Task: estimate the PBEsol on HSE06 geometries result for aluminum-site hafnium (HfAl) in wurtzite AlN (space group P6$_{3}$mc) (charge -1, spin 1, about Cs symmetry, nucleus: N with 4 Al at 1.84 to 1.91 Å, 3.53 Å from the atom with the most spin) (remark: the ground state is unsure).
Answer: ¹⁴N isotropic hyperfine coupling constant 26.0 MHz, ¹⁴N dipolar HFCC A$_{dip}$ (A∥ = A$_{iso}$ + 2A_dip) 1.34 MHz, C$_{Q}$(¹⁴N) -0.17 MHz and atomic spin population (Voronoi partitioning) 0.093 electrons

Task: estimate the DFT-HSE06 result for the copper-nitrogen pair (Cu$_{\mathrm{i}}$–N$_{\mathrm{O}}$) in α-Al$_{2}$O$_{3}$ (charge +1, spin 1/2, about C1 symmetry, nucleus: N with 4 Al at 1.88 to 2.00 Å and 1 Cu at 1.90 Å, part of the defect, 1.9 Å from the atom with the most spin).
Answer: ¹⁴N isotropic hyperfine coupling constant 13.4 MHz, ¹⁴N dipolar HFCC A$_{dip}$ (A∥ = A$_{iso}$ + 2A_dip) 9.08 MHz, C$_{Q}$(¹⁴N) 1.90 MHz, η$_{EFG}$ 0.54, atomic spin population (Voronoi partitioning) 0.164 electrons and s-projected spin magnetization within the atom's PAW sphere 0.007 electrons

Task: estimate the DFT-HSE06 result for the silicon-lithium pair (SiGa–LiGa) in wurtzite GaN (charge 0, spin 1/2, about Cs symmetry, nucleus: N with 3 Ga at 1.94 Å, with the most spin).
Answer: ¹⁴N isotropic hyperfine coupling constant 29.4 MHz, ¹⁴N dipolar HFCC A$_{dip}$ (A∥ = A$_{iso}$ + 2A_dip) 36.6 MHz, C$_{Q}$(¹⁴N) 4.39 MHz, η$_{EFG}$ 0.01, atomic spin population (Voronoi partitioning) 0.794 electrons and s-projected spin magnetization within the atom's PAW sphere 0.021 electrons

Task: estimate the PBEsol on HSE06 geometries result for the vacancy-carbon pair (VB–CB) in cubic BN (charge +1, spin 3/2, about Cs symmetry, nucleus: N with 3 B at 1.53 Å, with the most spin).
Answer: ¹⁴N isotropic hyperfine coupling constant 10.9 MHz, ¹⁴N dipolar HFCC A$_{dip}$ (A∥ = A$_{iso}$ + 2A_dip) 10.0 MHz, C$_{Q}$(¹⁴N) 1.92 MHz and atomic spin population (Voronoi partitioning) 0.585 electrons